| Formula | Symmetry | System | Method | Remark | Result |
|---|---|---|---|---|---|
| formation of the AsH₃⁺/SiCl₂⁻ ion pair in electron collisions with free SiCl₂(AsH₃) molecules | - | - | PBE0-D3(BJ)//ωB97X-D3(BJ) | not checked against measurements | thermochemical threshold energy at 0 K 8.73 eV |
| gas-phase reaction NHCHCHNH → NHCHCN + H2 | - | - | ωB97M-V//PBE0-D3(BJ) | not checked against measurements | reaction enthalpy at 298 K 76.0 kJ/mol |
| OH-terminated m-HfO₂(1̄11) (terminal OH: 2.3 nm⁻², bridging OH: 2.3 nm⁻²) | - | C atom (in C6H17HfN2O; bonded to 2 H, N and C; one of 2 alike) of the adsorbed product of the step O-Hf(NEtMe)3* + H2O → O-Hf(NEtMe)2(OH)* + HNEtMe (earlier: Hf(NEtMe)4 binds at O-H and loses NEtMe as HNEtMe), surface concentration Γ = 0.76 nm⁻² | HSE06 ΔSCF on r2SCAN+rVV10 geometries | its lab check passed, but had no case like this; the product may have lower forms | core-level C 1s binding energy (from the vacuum level of the adsorbate-free surface, calibrated to one measured line) 290.81 eV |
| 4H-SiC | - | Cl_C center, 4H, hex. C site, net charge +3, 1E+20 defects/cc, excl. free-carrier scattering, orientation avg. | r2SCAN + T-matrix and Boltzmann transport | this method missed its lab check on dopants that give free carriers | lattice thermal conductivity at 300 K (with only the defect's mass change) 322 W/(m K) |
| amorphous Al₂O₃ with 7.2×10¹⁴ OH/cm² | - | reaction O-H* + MoO2Cl2 → O-MoO2Cl* + HCl at a full inhibitor layer of aniline (bound by aniline + OH* → C6H6N* + H2O; 4.5 per nm²), surface cell area 1.11 nm² | rev-vdW-DF2//r2SCAN+rVV10 | not checked against measurements; one patch of a glass that a learned potential made; the slab has a lower form | reaction energy (from the separated reactants to the separated products) 0.93 eV |
| PH/t-MoSi₂(112) (Si-terminated) | - | - | r2SCAN+rVV10//rev-vdW-DF2 | the same calculation in rev-vdW-DF2 missed its lab check | formation energy (against PH3(g) and H2(g)) -0.93 eV |
| benzene adsorbed on Mo(110), with half a layer of O in threefold hollows (2×1) | - | non-dissociative adsorption, θ = 0.89 nm⁻² | vdW-DF2 | not checked against measurements | adsorption energy (negative if bound) -0.55 eV |
| amorphous Si₂N₂O (1.7 NH₂/nm², 3.4 OH/nm², 3.4 NH/nm²) | - | PH3 adsorbed, surface cell area 1.18 nm² | transition-state theory on HSE06-D3(BJ)//r2SCAN+rVV10 | not checked against measurements; one patch of a glass that a learned potential made; the slab has a lower form | Arrhenius activation energy of molecular desorption (250 °C) 0.29 eV; log10 of the rate constant of molecular desorption in s⁻¹ (150 °C) 10.9; log10 of the rate constant of molecular desorption in s⁻¹ (250 °C) 11.6; log10 of the rate constant of molecular desorption in s⁻¹ (350 °C) 12.0; log10 of the rate constant of molecular desorption in s⁻¹ (450 °C) 12.3 |
| amorphous SiO₂ with 4.1×10¹⁴ OH/cm² | - | reaction O-H* + Ru(chd)(CO)3 → O-Ru(CO)3(chd·H)* (Ru(chd)(CO)3 = tricarbonyl(1,3-cyclohexadiene)ruthenium) at a full inhibitor layer of (dimethylamino)trimethylsilane (bound by SiMe3(NMe2) + H* → SiC3H9* + C2H7N; 2.8 per nm²), less one molecule per cell,, 1.45 nm² surface unit cell, gas-phase pressure of 10 Pa | transition-state theory on HSE06-D3(BJ)//r2SCAN+rVV10 | not checked against measurements; one patch of a glass that a learned potential made; the product can fall back, so it assumes a further step that takes 1 s; the slab has a lower form; with estimated vibrations | log10 of the net rate per site in s⁻¹, ignoring competing reactions (150 °C) -18.0; log10 of the net rate per site in s⁻¹, ignoring competing reactions (250 °C) -17.3; log10 of the net rate per site in s⁻¹, ignoring competing reactions (350 °C) -17.0 |
| gas-phase dissociative electron attachment e⁻ + Zr(CH2tBu)Cl3 → ZrCl3 + CH2tBu⁻ | - | - | r2SCAN-D4//ωB97X-D3(BJ) | not checked against measurements | thermochemical threshold energy at 0 K 2.76 eV |
| Ir | Fm-3m | H migration by the interstitial mechanism, at the highest saddle for diffusion in three dimensions, H next to 3 Ir | r2SCAN | - | shortest H-Ir distance 1.69 Å; distance of H from the nearest ideal Ir site 1.57 Å; length of H's hop 1.67 Å |
| bare TiN(100) | - | reaction [C2H5O]* + Ru(dmbd)(CO)3 → [C2H5O]Ru(dmbd)(CO)2* + CO (Ru(dmbd)(CO)3 = tricarbonyl(2,3-dimethylbutadiene)ruthenium) at a full inhibitor layer of ethanol (bound by EtOH → C2H5O* + ½ H2; 6.7 per nm²), 1.78 nm² cell | r2SCAN+rVV10 | not checked against measurements; from a constrained structure, not a true saddle | transition-state energy (relative to the separated reactants) 4.90 eV; activation barrier (from the adsorbed state) 5.34 eV |